According to PBEsol, a neutral indium vacancy (VIn) (site 1 of 2) in In$_2$AlSb$_3$ in No. 156 (24-atom cell, μ$_i$ = μ$_i$(pure element)) (remark: doubtful) has a defect formation energy of 1.96 eV.
According to r²SCAN+SOC, a (010)-oriented surface of TaTiSi$_2$ in No. 26 (10.0 Å thick) (remark: doubtful: it includes the strain energy of another functional's geometry) has a specific surface energy of 2.59 J/m2.
According to r²SCAN+D3(BJ), an isolated sheet of Bi$_2$Te$_2$Se in No. 166 (1-layer slab) has an EA of 4.39 eV.
At the optB88-vdW level, an isolated sheet of FePTe$_3$ in No. 12 (2-layer-thick film) (remark: doubtful) shows a workfunction of 4.69 eV.
According to PBE+D3(BJ), an isolated sheet of NbSe$_2$Br$_2$ in No. 2 (1-layer slab) (remark: doubtful) has a harmonic average of the effective mass of holes over crystal directions of 3.223 m0.
At the optB88-vdW level, a neutral Ge interstitial in SnGe7SSe7 in Pm (32-atom cell, from the pure elements) (remark: doubtful: it includes the strain energy of another functional's geometry) shows a defect formation energy of 2.21 eV.
At the PBEsol level, LaSi$_2$TaO$_8$ in No. 119 shows a B$_0$ of 189 GPa.
According to LDA, the (0001) surface of Li3Ga2 in R-3m (9.2 Å film) has a N(E) within ~0.2 eV of E$_F$ of 0.482 states/eV per atom.
At the r²SCAN level, a (11-20) film of HfAl (about 8 Å thick) shows a workfunction of 3.18 eV.
At the SevenNet-0 (machine-learned potential) level, a (010)-oriented surface of MgZn$_3$O$_4$ in No. 38 (11.9 Å thick) shows a specific surface energy of 2.41 J/m2.
According to PBEsol, a (110)-cut slab of gallium(III) antimonide (approximately 11 Å thick, with As on the outermost Sb sites) has an EA of 4.34 eV.
At the r²SCAN level, an isolated sheet of TiSSe in No. 186 (2-layer-thick film) (remark: doubtful) shows an EA of 5.86 eV.